With r2SCAN+rVV10, we obtain for the (10-17) facet of TiHfN2 (space group R-3m) an E_vac − E_F of 2.9 eV.
With DFT-r2SCAN, we obtain for the (101) facet of iron monoaluminide (FeAl) (space group P4/mmm) an E_vac − E_F of 4.7 eV.
With DFT-r2SCAN, we obtain for the (103) surface of UAl4 (space group Imma) an E_vac − E_F of 3.9 eV.
Experimentally, Zr (P63/mmc) has a work function of 4 eV (approximate mid-value of reported values). Calculations on the (11-21) facet of hcp zirconium with DFT-r2SCAN yield an E_vac − E_F of 3.3 eV.
With DFT-r2SCAN, we obtain for the (112) facet of diruthenium phosphide (Ru2P) (space group Pnma) an E_vac − E_F of 4.7 eV.
Calculations on the (221) facet of PdSc (space group Pm-3m) with r2SCAN+rVV10 yield an E_vac − E_F of 3.5 eV.
With DFT-r2SCAN, we obtain for the (110) facet of Sn2FeHf4 (space group I4/mcm) an E_vac − E_F of 4.6 eV.
With DFT-r2SCAN, we obtain for the (150) facet of Bi2Ca3O (space group Cmcm) an E_vac − E_F of 3.8 eV.
Calculations on the (102) facet of D0a Ni3Nb (no spin) with DFT-r2SCAN yield an E_vac − E_F of 4.7 eV.
Calculations on the (123) facet of Al6Co5 (space group Immm) with DFT-r2SCAN yield an E_vac − E_F of 4.8 eV.
Calculations on the (021) facet of CdPt3 (space group Cmmm) with DFT-r2SCAN yield an E_vac − E_F of 5.0 eV.
With DFT-r2SCAN, we obtain for the (51-1) facet of Au2Pd8Y (space group C2/m) an E_vac − E_F of 4.7 eV.
With DFT-r2SCAN, we obtain for the (10-11) facet of Rh3Ni (space group P63/mmc) an E_vac − E_F of 4.7 eV.
Calculations on the (11-3) facet of Rh3HoAs2 (space group C2/m) with DFT-r2SCAN yield an E_vac − E_F of 4.4 eV.
Calculations on the (10-1) facet of TaHf2C2 (space group C2/c) with DFT-r2SCAN yield an E_vac − E_F of 3.6 eV.
With DFT-r2SCAN, we obtain for the (011) surface of HfFeAl (space group Cmcm) an E_vac − E_F of 3.8 eV.